DFT results

We ran DFT (r2SCAN) on the Ba_Hf–F_i complex in monoclinic HfO2 (remark: Ba_Hf–F_i can rearrange into a lower defect; F_i can rearrange into a lower defect) and found that its binding energy Eb (positive means attraction) for (Ba_Hf-F_i) (q = -3) from Ba_Hf (q = -2) + F_i (q = -1) is 0.54 eV.
When the Mg_Si–Zr_Si complex in quartz (SiO2) in P3221 is calculated with DFT (r2SCAN), the binding energy Eb (positive means attraction) for (Mg_Si-Zr_Si) (q = -2) from Mg_Si (q = -2) + Zr_Si (q = 0) is 0.01 eV.
We ran hybrid DFT (HSE06) on the Li_Be–V_Be complex in wurtzite BeO in P63mc (remark: Li_Be–v_Be can rearrange into a lower defect) and found that its binding energy Eb (positive means attraction) for (Li_Be-V_Be) (q = 0) from Li_Be (q = -1) + V_Be (q = +1) is 0.76 eV, its binding energy Eb (positive means attraction) for (Li_Be-V_Be) (q = -1) from Li_Be (q = -1) + V_Be (q = 0) is 0.39 eV, its binding energy Eb (positive means attraction) for (Li_Be-V_Be) (q = -2) from Li_Be (q = -1) + V_Be (q = -1) is -0.22 eV and its binding energy Eb (positive means attraction) for (Li_Be-V_Be) (q = -3) from Li_Be (q = -1) + V_Be (q = -2) is -1.18 eV.
We ran hybrid DFT (HSE06) on the V_Ga–H_i complex in wurtzite GaN in P63mc and found that its binding energy Eb (positive means attraction) for (V_Ga-H_i) (q = +1) from V_Ga (q = 0) + H_i (q = +1) is 2.62 eV, its binding energy Eb (positive means attraction) for (V_Ga-H_i) (q = 0) from V_Ga (q = -1) + H_i (q = +1) is 3.37 eV, its binding energy Eb (positive means attraction) for (V_Ga-H_i) (q = -1) from V_Ga (q = -2) + H_i (q = +1) is 3.91 eV and its binding energy Eb (positive means attraction) for (V_Ga-H_i) (q = -2) from V_Ga (q = -3) + H_i (q = +1) is 4.39 eV.
When the Cl_S–V_S complex in zinc-blende ZnS is calculated with hybrid DFT (HSE06), the binding energy Eb (positive means attraction) for p-type limit, EF = Ev is -0.85 eV and the binding energy Eb (positive means attraction) for EF = Ev + Eg/2 is 0.20 eV.
When Al on Zr's site next to Sr on Zr's site in monoclinic ZrO2 in P21/c is calculated with hybrid DFT (HSE06), the binding energy Eb (positive means attraction) for EF = Ev + Eg/2 is 0.24 eV and the binding energy Eb (positive means attraction) for n-type limit, EF = Ec is 0.24 eV.
When a vacancy of O next to a vacancy of O in α-quartz GeO2 in P3121 is calculated with PBE0 (remark: v_O–v_O(+2) may not be converged), the binding energy Eb (positive means attraction) for (V_O-V_O) (q = +2) from V_O (q = 0) + V_O (q = +2) is 0.57 eV.
When Ge on Si's site next to a vacancy of Si in 4H-SiC in P63mc is calculated with hybrid DFT (HSE06) (remark: Ge_Si–v_Si can rearrange into a lower defect; v_Si can rearrange into a lower defect), the binding energy Eb (positive means attraction) for EF = Ev + Eg/2 is -0.05 eV.
When the As_Si–Ni_i complex in diamond cubic Si in Fd-3m is calculated with hybrid DFT (HSE06) (remark: As_Si–Ni_i(0) is lower with its parts further apart), the binding energy Eb (positive means attraction) for (As_Si-Ni_i) (q = 0) from As_Si (q = +1) + Ni_i (q = 0) + e⁻ is -0.08 eV.
We ran hybrid DFT (HSE06) on the B_N–Mg_B complex in h-BN (remark: B_N–Mg_B(+3) may not be converged; B_N(+1) may not be converged) and found that its binding energy Eb (positive means attraction) for (B_N-Mg_B) (q = +3) from B_N (q = +1) + Mg_B (q = +1) + h⁺ is 7.87 eV.
We ran hybrid DFT (HSE06) on the Te_P–Zn_Ga complex in zinc-blende GaP in F-43m and found that its binding energy Eb (positive means attraction) for p-type limit, EF = Ev is 0.55 eV, its binding energy Eb (positive means attraction) for EF = Ev + Eg/2 is 0.55 eV, its binding energy Eb (positive means attraction) for n-type limit, EF = Ec is 0.55 eV and its binding energy Eb (positive means attraction) for neutral pair from neutral constituents is 2.79 eV.
We ran hybrid DFT (HSE06) on the Ca_Ga–Mg_Ga complex in monoclinic Ga2O3 (remark: the host may rearrange around Ca_Ga–Mg_Ga(+1)) and found that its binding energy Eb (positive means attraction) for Fermi level at the host's own trapped hole's level is 0.25 eV.
When the Zn_In–V_In complex in bixbyite In2O3 in Ia-3 is calculated with hybrid DFT (HSE06) (remark: the host may rearrange around Zn_In–v_In(+2); the host may rearrange around Zn_In(+1); the host may rearrange around v_In(+1)), the binding energy Eb (positive means attraction) for (Zn_In-V_In) (q = +2) from Zn_In (q = +1) + V_In (q = +1) is 1.12 eV.
When the Be_Ga–Zn_Ga complex in CuAu-I ordered InGaAs2 in P-4m2 (an ordered alloy) is calculated with hybrid DFT (HSE06), the binding energy Eb (positive means attraction) for p-type limit, EF = Ev is -0.26 eV, the binding energy Eb (positive means attraction) for EF = Ev + Eg/2 is -0.26 eV, the binding energy Eb (positive means attraction) for n-type limit, EF = Ec is -0.26 eV and the binding energy Eb (positive means attraction) for neutral pair from neutral constituents is -0.26 eV.
We ran hybrid DFT (HSE06) on the Cl_O–Zr_Al complex in alpha-Al2O3 in R-3c and found that its binding energy Eb (positive means attraction) for p-type limit, EF = Ev is -0.38 eV, its binding energy Eb (positive means attraction) for EF = Ev + Eg/2 is -0.38 eV and its binding energy Eb (positive means attraction) for neutral pair from neutral constituents is 1.80 eV.
When the Mg_Sc–Mg_Sc complex in cubic Sc2O3 is calculated with PBE0 (remark: the host may rearrange around Mg_Sc–Mg_Sc(+2); the host may rearrange around Mg_Sc(+1)), the binding energy Eb (positive means attraction) for (Mg_Sc-Mg_Sc) (q = +2) from Mg_Sc (q = +1) + Mg_Sc (q = +1) is 0.89 eV.
When the Mg_Zn–Si_Ga complex in indium gallium zinc oxide (InGaZnO4) in P2/m (an ordered alloy) is calculated with hybrid DFT (HSE06), the binding energy Eb (positive means attraction) for p-type limit, EF = Ev is 0.04 eV, the binding energy Eb (positive means attraction) for EF = Ev + Eg/2 is 0.04 eV, the binding energy Eb (positive means attraction) for n-type limit, EF = Ec is 0.04 eV and the binding energy Eb (positive means attraction) for neutral pair from neutral constituents is 0.04 eV.
When the Cl_O–Zn_Cu complex in copper oxide (Cu2O) in Pn-3m is calculated with hybrid DFT (HSE06) (remark: the host may rearrange around Cl_O–Zn_Cu(-2); the host may rearrange around Cl_O(-1)), the binding energy Eb (positive means attraction) for (Cl_O-Zn_Cu) (q = -2) from Cl_O (q = -1) + Zn_Cu (q = -1) is 0.90 eV.
When the Al_Y–Zr_Y complex in bixbyite Y2O3 is calculated with DFT (r2SCAN), the binding energy Eb (positive means attraction) for (Al_Y-Zr_Y) (q = +2) from Al_Y (q = +1) + Zr_Y (q = +1) is -0.03 eV, the binding energy Eb (positive means attraction) for (Al_Y-Zr_Y) (q = +1) from Al_Y (q = 0) + Zr_Y (q = +1) is 0.16 eV, the binding energy Eb (positive means attraction) for (Al_Y-Zr_Y) (q = 0) from Al_Y (q = 0) + Zr_Y (q = 0) is 0.22 eV and the binding energy Eb (positive means attraction) for (Al_Y-Zr_Y) (q = -1) from Al_Y (q = -1) + Zr_Y (q = 0) is 0.19 eV.
When the P_Ge–Sn_Ge complex in zinc-blende SiGe (an ordered alloy) is calculated with DFT (r2SCAN) (remark: P_Ge–Sn_Ge(+1) can rearrange into a lower defect; Sn_Ge(0) can rearrange into a lower defect), the binding energy Eb (positive means attraction) for (P_Ge-Sn_Ge) (q = +1) from P_Ge (q = +1) + Sn_Ge (q = 0) is 0.02 eV.
We ran DFT (r2SCAN) on Al on Ti's site next to interstitial H in rutile TiO2 in P42/mnm (remark: sensitive to the host's soft mode) and found that its binding energy Eb (positive means attraction) for (Al_Ti-H_i) (q = 0) from Al_Ti (q = -1) + H_i (q = +1) is 0.13 eV.
We ran hybrid DFT (HSE06) on the N_P–O_P complex in zinc-blende InP and found that its binding energy Eb (positive means attraction) for (N_P-O_P) (q = +1) from N_P (q = 0) + O_P (q = +1) is 0.13 eV, its binding energy Eb (positive means attraction) for (N_P-O_P) (q = 0) from N_P (q = 0) + O_P (q = 0) is 0.12 eV and its binding energy Eb (positive means attraction) for (N_P-O_P) (q = -1) from N_P (q = 0) + O_P (q = 0) + e⁻ is 0.24 eV.
We ran hybrid DFT (HSE06) on the P_Si–V_Si complex in hafnon (HfSiO4) (remark: P_Si–v_Si(-5) has rearranged away from the named sites; P_Si–v_Si(-5) may not be converged; P_Si–v_Si can rearrange into a lower defect; some electrons of P_Si(-5) may be the host's own; P_Si(-5) may not be converged; v_Si(-4) may not be converged; v_Si can rearrange into a lower defect) and found that its binding energy Eb (positive means attraction) for n-type limit, EF = Ec is -2.90 eV.
When the Al_Zr–Ta_Hf complex in hafnium zirconium oxide (HfZrO4) in Pc (an ordered alloy) is calculated with PBE0 (remark: some electrons of Al_Zr–Ta_Hf(-4) may be the host's own; some electrons of Ta_Hf(-3) may be the host's own), the binding energy Eb (positive means attraction) for (Al_Zr-Ta_Hf) (q = -4) from Al_Zr (q = -1) + Ta_Hf (q = -3) is -0.18 eV.